Calculations on α-B2O3 (+3% strain applied along the [0001] axis) with GLLB-SC (remark: doubtful) yield a hole mass (harmonic mean over directions) of 4.317 m_e.
Calculations on Mn2RhAuSb2 (P-4m2) with HSE yield a density of states within about 0.2 eV of the Fermi level of 0.272 states/eV per atom, a spin polarisation near the Fermi level of 31.60 % and a largest spin moment on one atom of 4.310 μB.
Calculations on PdCo3SiGe3 (Cm, monoclinic) with HSE yield a volume of 13.3 Å³/atom.
Calculations on ScPd2Ga (Cmcm, orthorhombic) with LDA (remark: doubtful: it includes the strain energy of another functional's geometry) yield a formation energy of -0.88 eV/atom.
With GGA-PBEsol, we obtain for Mn2FeSn3 (Cmmm, orthorhombic) a volume of 17.6 Å³/atom.
Calculations on NbIrGa5 (P4/mmm, tetragonal) (external pressure of 10 GPa) with GGA-PBEsol yield a density of states within about 0.2 eV of the Fermi level of 0.447 states/eV per atom.
With optB88-vdW, we obtain for SnZn5Se3TeS2 (Cm, monoclinic) a density of states within about 0.4 eV of the Fermi level of 0.148 states/eV per atom.
With SevenNet-0 (machine-learned potential), we obtain for lithium niobite (LiNbO2) (uniaxially strained by -3.6% along [11-20], zero transverse strain) an energy relative to the unstrained cell of 11.53 meV/atom and a uniaxial stress, positive in tension of -10.69 GPa.
Calculations on LaAg2O4 (I41/a, tetragonal) (ε_biax = +1.5% in the (001) plane, all other strains zero) with SG4 yield an energy relative to the unstrained cell of 4.217 meV/atom and a mean in-plane stress, positive in tension of 3.636 GPa.
Calculations on MnCo2Fe8 (C2/m, monoclinic) with MACE-MPA-0 (machine-learned potential) yield a volume of 11.7 Å³/atom.
Calculations on Sn2Zn2SeTe3 (Cmmm, orthorhombic) with r²SCAN yield a density of 6.449 g/cm³, a mean distance to the nearest neighbour of 2.924 Å, a lattice constant a of 8.372 Å, a lattice constant b of 12.18 Å, a lattice constant c of 4.193 Å and a mean distance from the Zn site to its 6 nearest neighbours of 2.991 Å.
With r²SCAN, we obtain for Ag2YGaGeO6 (C2, monoclinic) a hole mass (harmonic mean over directions) of 1.693 m_e and a median energy of the optical transitions of 7.909 eV.
Calculations on InGaAlTe4 (P-421m, tetragonal) (P-4 site ordering, fraction of unlike pairs = 33%) with vdW-DF2 (remark: doubtful: it includes the strain energy of another functional's geometry) yield an energy relative to the I-4 order of 0.942 meV/atom.
With vdW-DF-C09, we obtain for Ba2PbTiO6 (Fm-3m, cubic) (ε_biax = +3% in the (001) plane, all other strains zero) (remark: doubtful) a mean electron effective mass of 0.33 m_e.
With GGA-PBEsol, we obtain for Ge5Si4C (Imm2, orthorhombic) (+1% isotropic strain within the (001) plane) a volume of 19.1 Å³/atom.
Calculations on Pt3Zn4 (R-3m, rhombohedral) with r2SCAN+rVV10 yield a formation energy of -0.49 eV/atom.